{"compound": "m-phase HfO2(010) film between TiN(001) contacts with 3.7 added oxygen atoms per square nanometer", "system": "Ti atom (bonded to 1 H at 1.97 Å and 5 N at 2.02 to 2.17 Å; bonded to the added H; 4.1 Å into the electrode from the electrode's outer plane) at interstitial H (2.7 Å into the electrode from the electrode's outer plane) in a stack", "method": "PBEsol ΔSCF on r²SCAN geometries", "remark": "atoms' shifts narrowly missed their lab check; one small model of the interface", "Ti 2p BE shift vs. the same atom without the defect [eV]": -0.18, "initial-state component of the Ti 2p CLS vs. the same atom in the defect-free cell [eV]": -0.20, "Ti 2p chemical shift due to final-state effects, relative to the same atom in the defect-free system [eV]": 0.02}